Calculated properties

hexagonal scandium monotelluride (ScTe) (P63/mmc, No. 194) / r²SCAN / electronic density of states near the Fermi level (within about 0.4 eV) 0.660 states/eV per atom
orthorhombic Rb2Pt3Se2S2 (Fmm2, No. 42), periodic 1/1 multilayer / PET-OMat-S (machine-learned potential) / K0 19 GPa
Mg3ZnSe2S2 (Cmm2), 1 + 1 superlattice / WC / optical absorption threshold at 10 per micron 3.455 eV / optical reflectivity at a wavelength of 589 nm 18.82 % / refractive index n (λ = 589 nm) 2.533 / extinction coefficient k at 589 nm 0.001 / refractive index n (λ = 193 nm) 2.205 / extinction coefficient k at 193 nm 1.622
orthorhombic Sc6Ru4FeCo (Pmma, No. 51), periodic 2/2 multilayer / PBEsol / average nearest-neighbor distance around Fe (CN = 8) 2.743 Å
tetragonal CoAu2Ni2 (I4mm, No. 107) / EAM (force field) / atomic volume 13.4 Å³/atom
cubic AuZn2 (Fm-3m, No. 225) / optPBE-vdW / atomic volume 19.3 Å³/atom
hexagonal ordered TiMg0.5Zn0.5Ga (P-6m2, No. 187), periodic 1/1 multilayer / PET-MAD-S 1.6 (machine-learned potential) / atomic volume 16.1 Å³/atom
tetragonal CePtSi (I41md, No. 109) / PBEsol / electronic density of states near the Fermi level (within about 0.4 eV) 2.665 states/eV per atom